rev-vdW-DF2 gives triclinic PdPtSe2S2 (space group P-1) (under uniaxial strain of -1% in the [001] direction) a maximum first-shell S–neighbour separation r_max of 2.369 Å.

DFT (PBEsol) gives hexagonal trilithium nitride (space group P6/mmm) (+2% biaxial (0001) strain at constant perpendicular cell length) (remark: without LO-TO splitting) a maximum zone-center phonon frequency (no LO-TO splitting) of 684 cm^-1.